Simulation summary

C14 Cr2Ti [P6_3/mmc, no. 194], (0001) biaxial strain, ε_∥ = -3%, ε_⊥ = 0 | HISS | calculated band gap E_g 0.0 eV
Ga2PdCo2IrMn2 [P-4m2, no. 115] | PET-OMat-S (machine-learned potential) | average volume per atom 13 Å³/atom
Sc2Se [P-3m1] | r2SCAN+rVV10 | average volume per atom 23 Å³/atom
Sb2GaP2As [I4mm, no. 107] | r²SCAN | density of electronic states g(E) within roughly 0.2 eV on either side of the Fermi level 0.238 states/eV per atom